{"compound": "Cd1 Cu1 Pt2 Sc4", "space_group": "#12", "method": "DFT-HSE06", "theoretical electronic band gap [eV]": 0.00}
{"compound": "Ni1 Rh3", "space_group": "#139", "system": "(100) slab, film 3.7 angstroms in thickness", "method": "DFT-HSE06", "theoretical electronic band gap [eV]": 0.00}